Compound, Case, Theory, Remark, Ionisation energy [eV]
In2SeS, sheet, DFT-HSE06, doubtful, 6.6
ordered Bi₂S₁.₅Te₁.₅, two-dimensional (2D) nanosheet, DFT-PBE, -, 5.5
NbReS4, "sheet, +2.4% biaxial strain in its plane", DFT (LDA), -, 5.8
W3MoO8, sheet, HSE06@PBE, -, 6.8
ordered W₀.₅Mo₀.₅S₂, "two-dimensional (2D) nanosheet, +1.5% uniaxial strain in its plane, at right angles to a shortest lattice vector", HSE06@PBE, -, 6.0
BiSb₃S₆, two-dimensional (2D) nanosheet, PBE0@PBE, doubtful, 6.3
molybdenum trioxide (MoO₃), two-dimensional (2D) nanosheet, r2SCAN+rVV10, -, 8.9
TiBr2, "sheet, +2.4% uniaxial strain along a shortest lattice vector", DFT-PBEsol, -, 4.3
MoSTe, two-dimensional (2D) nanosheet, r2SCAN+D3(BJ)-ATM, doubtful, 5.5
Sn2S3Se, sheet, PBE0@PBE, doubtful, 7.1
CaZnCl4, "sheet, +1.5% biaxial strain in its plane", HSE06@PBE, -, 8.9
ordered TlGaSe₀.₅S₀.₅Te, two-dimensional (2D) nanosheet, DFT-PBE, doubtful, 5.1
indium monotelluride (InTe), two-dimensional (2D) nanosheet, DFT-PBEsol, -, 5.5
SnPt₂S₂Te₃Se, "two-dimensional (2D) nanosheet, +2.4% uniaxial strain along a shortest lattice vector, other dimensions held", DFT-PBEsol, doubtful, 5.4
Sb2S3, "sheet, +0.8% uniaxial strain along a shortest lattice vector", DFT-PBE, -, 5.9
GeSSe, two-dimensional (2D) nanosheet, DFT-PBE, doubtful, 6.0